Calculated properties

isolated slab with 6 metal-atom layers built from bulk ferroelectric Pca21 HfO2 in the (001) orientation, polar axis c, 1×2 cell, with 2 × (OH⁻ added on the positive face and H⁺ added on the negative face), doped with 1 Ta for Hf and 1 N for O per 52 Å² cell, dopants in the outermost cation layer at the polarization's positive face
functional: LDA on r2SCAN+rVV10 geometries
remark: not checked against measurements; includes a lasting rearrangement of the host
solution energy (taking up monoclinic TaON and giving off monoclinic HfO2): -0.541 eV per Ta